Calculated properties

Within transition-state theory on ωB97M-V//r2SCAN+rVV10, the reaction AcOH → OAc* + H* (by O-H scission, opening one of the surface's Si-N bonds; AcOH = acetic acid) on amorphous Si3N4 with 4.3 NH2 and 4.3 NH per nm² (1.16 nm² cell, gas at 10 Pa) (remark: r2SCAN+rVV10 missed its lab check on sticking probabilities; its edge-sharing tetrahedra may be unusually reactive; one patch of a glass that a learned potential made; the product can fall back, so it assumes a further step that takes 1 s; the slab has a lower form; with estimated vibrations) is found to have a base-10 logarithm of the per-site net rate in s⁻¹ at 150 °C, assuming no competing reactions of 0.6, a base-10 logarithm of the per-site net rate in s⁻¹ at 250 °C, assuming no competing reactions of -2.2, a base-10 logarithm of the per-site net rate in s⁻¹ at 350 °C, assuming no competing reactions of -4.0 and a base-10 logarithm of the per-site net rate in s⁻¹ at 450 °C, assuming no competing reactions of -5.4.
Within transition-state theory on rev-vdW-DF2//r2SCAN+rVV10, the reaction HfCp(NMe2)3 → Hf(C5H5)(NMe2)2* + NMe2* (HfCp(NMe2)3 = (cyclopentadienyl)tris(dimethylamido)hafnium) at a full inhibitor layer of bis(dimethylamino)dimethylsilane (bound by SiMe2(NMe2)2 → SiC4H12N* + C2H6N*; 1.3 per nm²) on clean W(110) surface (at a gas pressure of 10 Pa, in a 1.48 nm² simulation cell) (remark: not checked against measurements; an unconfirmed saddle; the inhibitors move aside, over an unknown barrier; the product can fall back, so it assumes a further step that takes 1 s; with estimated vibrations) is found to have a base-10 logarithm of the per-site net rate in s⁻¹ at 150 °C, assuming no competing reactions of -34.9, a base-10 logarithm of the per-site net rate in s⁻¹ at 250 °C, assuming no competing reactions of -31.9 and a base-10 logarithm of the per-site net rate in s⁻¹ at 350 °C, assuming no competing reactions of -30.0.
The reaction [C5H9O2]* + Ru(tmm)(CO)3 → [C5H9O2]Ru(tmm)(CO)2* + CO (Ru(tmm)(CO)3 = tricarbonyl(trimethylenemethane)ruthenium) at a full inhibitor layer of pivalic acid (bound by tBuCOOH + OH* → C5H9O2* + H2O; 2.8 per nm²) on amorphous SiO2 with 4.1×10¹⁴ OH/cm² (at a gas pressure of 10 Pa, in a 1.45 nm² simulation cell) was studied in transition-state theory on r2SCAN+rVV10 (remark: not checked against measurements; an unconfirmed saddle; one patch of a glass that a learned potential made; the slab has a lower form; with estimated vibrations), where its base-10 logarithm of the per-site net rate in s⁻¹ at 150 °C, assuming no competing reactions equals -20.5, its base-10 logarithm of the per-site net rate in s⁻¹ at 250 °C, assuming no competing reactions equals -16.9 and its base-10 logarithm of the per-site net rate in s⁻¹ at 350 °C, assuming no competing reactions equals -14.5.
Within transition-state theory on optB88-vdW//r2SCAN+rVV10, the reaction [C2H2N3]H* + Hf(NMe2)4 → [C2H2N3]Hf(NMe2)3* + HNMe2 (Hf(NMe2)4 = tetrakis(dimethylamido)hafnium) at a full inhibitor layer of 1,2,4-triazole (bound by triazole → C2H3N3*; 3.8 per nm²), less one molecule per cell, on bare Ru(0001) (1.57 nm² cell, gas at 10 Pa) (remark: not checked against measurements; from a constrained structure, not a true saddle; the separated products may be too high; the top may be a constrained point on the way into the layer; with estimated vibrations) is found to have a base-10 logarithm of the per-site net rate in s⁻¹ at 150 °C, assuming no competing reactions of 4.1, a base-10 logarithm of the per-site net rate in s⁻¹ at 250 °C, assuming no competing reactions of 2.9 and a base-10 logarithm of the per-site net rate in s⁻¹ at 350 °C, assuming no competing reactions of 1.5.
Within transition-state theory on ωB97M-V//r2SCAN+rVV10, the reaction B2H6 → B2H6* (in which its B-H bond parts) on amorphous Al2O3 with 7.2 OH per nm² (1.11 nm² cell, gas at 10 Pa) (remark: r2SCAN+rVV10 missed its lab check on sticking probabilities; includes a surface proton's move; one patch of a glass that a learned potential made; other bonds change too; the product can fall back, so it assumes a further step that takes 1 s; the slab has a lower form; with estimated vibrations) is found to have a base-10 logarithm of the per-site net rate in s⁻¹ at 150 °C, assuming no competing reactions of -1.3, a base-10 logarithm of the per-site net rate in s⁻¹ at 250 °C, assuming no competing reactions of -3.4, a base-10 logarithm of the per-site net rate in s⁻¹ at 350 °C, assuming no competing reactions of -4.8 and a base-10 logarithm of the per-site net rate in s⁻¹ at 450 °C, assuming no competing reactions of -5.9.